First-principles data

r2SCAN + harmonic transition-state theory gives O-vacancy defect near the interface of an amorphous La2O3 film on amorphous HfO2 (1.3 Å into the amorphous HfO2 from interface 1, total charge +1, reaction: H in the O vacancy → the vacancy + H on a nearby anion) (remark: one path at one site in one model; the products have a lower arrangement; only H's modes are counted; no tunnelling; not checked against measurements) a KIE (k_H/k_D) of the reverse reaction at 125 °C of 4.3 and a KIE (k_H/k_D) of the reverse reaction at 400 °C of 2.5.
r2SCAN + harmonic transition-state theory predicts that Si DB with Si_2O backbonding near the interface of HfO2/SiO2/Si(001) (0.6 Å into the Si from interface 1, the upper (001) face of Si against SiO2, total charge +1, reaction: Si-H → bare Si + H in a nearby bond) (remark: one path at one site in one model; the products have a lower arrangement; only H's modes are counted; no tunnelling; the same calculation in HSE06 missed its lab check) has a KIE (k_H/k_D) of the reverse reaction at 125 °C of 1.9 and a KIE (k_H/k_D) of the reverse reaction at 400 °C of 1.6.
r2SCAN + harmonic transition-state theory gives an O vacancy near the SiO2/polar-Al0.25Ga0.75N interfaces (1.4 Å into the amorphous SiO2 from interface 1, the metal face, (0001), of Al0.25Ga0.75N against SiO2, total charge +1, reaction: H in the O vacancy → the vacancy + H on a nearby anion) (remark: one path at one site in one model; the products have a lower arrangement; only H's modes are counted; no tunnelling; not checked against measurements) a KIE (k_H/k_D) of the reverse reaction at 125 °C of 4.3 and a KIE (k_H/k_D) of the reverse reaction at 400 °C of 2.5.